Calculated properties

Formula, Space group, Case, Functional, Result
TiSn3S3Se5, Pm, -, HSEsol+SOC, computed smallest valence-to-conduction band gap at the same k-point 0.848 eV
MnRuIrGe (110), F-43m, t_film = 8.5 Å, DFT-r2SCAN, net magnetic moment μ 0.89 μ_B/atom
SrMgSe2, R-3m, -, r2SCAN+SOC, direction-averaged hole mass m_h (harmonic mean) 0.416 m_0
Pt3In, P6_3/mmc, "neutral In monovacancy (VIn), 24 atoms per supercell", DFT-r2SCAN, density of states within about 0.4 eV of the Fermi energy 0.830 states/eV per atom
Ag2AlGaS4, I-4, -, DFT-PBEsol, volume per atom 20.8 A^3/atom
Ca2Ni4InSb3, C222, -, DFT-r2SCAN, a 6.148 Å; lattice parameter b 6.154 Å; length of lattice vector c 10.29 Å
TaW2Mo, P4mm, -, DFT-r2SCAN, a 3.190 Å; length of lattice vector c 6.397 Å
Sn2GeSi, Ama2, "neutral antisite Si on the Ge sublattice (SiGe), 32 atoms per supercell", DFT-HSE06, density of states within about 0.4 eV of the Fermi energy 0.059 states/eV per atom
MgAgCu2, I-4m2, "neutral Cu monovacancy (VCu) (site 2 of 2), 32-atom supercell, referenced to the pure elements", DFT-PBEsol, E_f 0.66 eV
Ba4GeP, Fddd, "Ga substituting for Ge, 1 in 4", SevenNet-l3i5 (machine-learned potential), substitutional energy 0.95 eV
Ba3Pt4Zn7, P-1, "neutral interstitial Zn (Zn_i), 28-atom supercell, referenced to the pure elements", PET-OMat-S (machine-learned potential), E_f 0.41 eV
Sn4AsTe7, P-3m1, "P-for-Te substitution (PTe) (site 4 of 4), sublattice concentration 1/21", r2SCAN+rVV10, a 4.201 Å; length of lattice vector c 23.99 Å; avg. dopant–NN distance (6 neighbors) 2.879 Å; volume change per atom -1.578 %